First-principles data

DFT (PBEsol) run on monoclinic Ag3AlIn2Te6 (C2, no. 5) finished: B_0 = 46 GPa
DFT (PBEsol) run on orthorhombic TaPd5 (Cmmm, no. 65) finished: Debye temperature from elastic constants = 352.3 K
SevenNet-l3i5 (machine-learned potential) run on trigonal Ba2SrTiSn2O9 (P-3m1, no. 164) (remark: doubtful: the cell and its end members may not have kept one structure) finished: enthalpy of mixing ΔH_mix from the P-3m1 end members Ba3TiSn2O9 and Sr3TiSn2O9 = 2.568 meV/atom
rVV10 run on monoclinic Hf2H4Se3S (Cm, no. 8) finished: atomic volume = 20.6 Å3/atom
sX-LDA run on B3 beryllium sulfide, -1% biaxial strain in the (110) plane (remark: without LO-TO splitting) finished: highest-frequency Γ mode without LO–TO splitting = 613 cm-1
r2SCAN+rVV10 run on monoclinic SnPtS3Se (Cm, no. 8) finished: a-axis length = 13.20 Å, unit-cell parameter b = 3.635 Å, unit cell dimension c = 6.290 Å, density = 6.077 g/cm3, mean nearest-neighbour (NN) spacing = 2.451 Å, angle between the a and c axes of the conventional cell = 117.7 degrees
MACE-MPA-0+D3(BJ) (machine-learned potential) run on C4N6 (Cmce), at 6 GPa (remark: doubtful: it relaxed to a cell whose proportions differ from the given one's by over 8%; without LO-TO splitting) finished: highest-frequency Γ mode without LO–TO splitting = 2320 cm-1
DFT-LDA run on Mg2AsP3 (C2) finished: effective mass of electrons = 0.16 m₀
HSE06 hybrid DFT run on monoclinic Ti2Bi5S12 (C2/m, no. 12) finished: atomic volume = 23.9 Å3/atom
Hartree-Fock run on monoclinic Cd2SrWO6 (C2/m, no. 12) finished: Debye temperature from elastic constants = 365.0 K
DFT-LDA run on CdI2-type silicon disulfide (P-3m1, no. 164) finished: heat of formation = -0.75 eV atom⁻¹ [experiment: SiS2 (Ibam): formation enthalpy -250.6 kJ/mol (298 K)]
PET-OMAD-S (machine-learned potential) run on trigonal magnesium orthosilicate (Mg2SiO4) (P-3m1, no. 164), +2% biaxial strain in the (0001) plane finished: total energy per atom referenced to zero strain = 5.814 meV/atom, average in-plane normal stress (+ tensile, − compressive) = 4.267 GPa